Simulation summary

Task: estimate the one-shot HSE06 on r²SCAN+rVV10 orbitals and geometries result for a substrate-free ZrO2 film 6 cation layers thick, cut parallel to the (-111) plane of the monoclinic P21/c crystal (bare, doped with 2 Lu for Zr and 1 O vacancy per 44 Å² cell, dopants in the middle layers) (remark: not checked against measurements).
Answer: Lu solution energy with bixbyite Lu2O3 as source and monoclinic ZrO2 as sink 0.645 eV per Lu

Q: What does one-shot HSE06 on r²SCAN+rVV10 orbitals and geometries give for an unsupported ultrathin film of rutile-phase TiO2 (P42/mnm) consisting of 6 cation planes parallel to (110) (2×1 cell, bare, doped with 2 Lu for Ti and 1 O vacancy per 38 Å² cell, dopants in the outermost cation layer) (remark: not checked against measurements)?
A: The solution energy (taking up bixbyite Lu2O3 and giving off rutile TiO2) is 0.523 eV per Lu.